compound & case & theory & remark & forward activation energy [eV] & E$_a$,rev [eV] & reaction energy [eV] \\
\hline
SiO$_2$ on strained Si$_{0.75}$Ge$_{0.25}$(001), lattice-matched in-plane to Si & Si dangling bond (backed by two Si and one Ge, a model of the Pb1 centre) near the interface, 1.0 Å into the Si0.75Ge0.25 from interface 1, total charge 0, reaction: Si-H → H in one of that atom's back bonds & RPBE & one path at one site in one model; the same calculation in HSE06 missed its lab check & 1.80 & 0.03 & 1.77 \\